With B3LYP-D4/C-PCM, we obtain for the aqueous cleavage of the Ga-N bond of GaCl2(H2O)-NHGa(OH)2(H2O) (a cluster model of GaN) by HF with H3O⁺ (3 further explicit waters, etchant at 1 mol/L, its parts already together, a path on which the metal first binds the new group) (remark: this method missed its lab check; the metal has fewer neighbors than in many solids, so may react far more easily than its film; the metal may hold too few waters; ωB97M-V's barriers on metals are below measured ones; forms with a further bridge, which can be much lower, were left out) a Gibbs free energy at 25 °C of the upper point relative to the lower point (points taken from the ωB97M-V barrier) of 67.8 kJ/mol.